Computed values

* Ba2RuPdZn (space group Imm2), on the lattice of Ca2RuPdZn: vdW-DF2 near-Fermi-level density of states (DOS, window half-width ≈ 0.2 eV) 0.324 states/eV per atom
* In3S4 (space group Cmmm): PET-MAD-S 1.6 (machine-learned potential) Hill shear modulus 33.71 GPa, isotropic Young's modulus in the Voigt–Reuss–Hill (VRH) scheme 84.69 GPa, Poisson's ratio (Voigt–Reuss–Hill average) 0.256, polycrystalline longitudinal sound velocity 4.561 km/s, polycrystalline shear wave velocity 2.611 km/s, θD from the mean sound velocity 305.1 K